We ran r2SCAN on pyrochlore Gd$_{2}$Ru$_{2}$O$_{7}$ and found that its bulk modulus is 206 GPa.
We ran r2SCAN on Eu$_{5}$SiO$_{4}$Cl$_{6}$ [C2/c, no. 15] and found that its bulk modulus is 44 GPa.
We ran r2SCAN on Rb$_{2}$MoO$_{4}$ [C2/m, no. 12] and found that its bulk modulus is 29 GPa.
We ran r2SCAN on Zr$_{3}$BTe [Cmcm, no. 63] and found that its bulk modulus is 123 GPa.
When TaNb2W [P2/m] is calculated with r2SCAN, the bulk modulus is 213 GPa.
We ran r2SCAN on Hf$_{5}$CN$_{4}$ [R-3m, no. 166] and found that its bulk modulus is 273 GPa.
We ran r²SCAN+rVV10 on Ni$_{2}$PtS$_{6}$ [C2/m, no. 12] and found that its bulk modulus is 48 GPa.
When Rb$_{2}$Co(H$_{2}$P$_{2}$O$_{7}$)$_{2}$·2H$_{2}$O [P-1, no. 2] is calculated with r²SCAN+U, the bulk modulus is 24 GPa.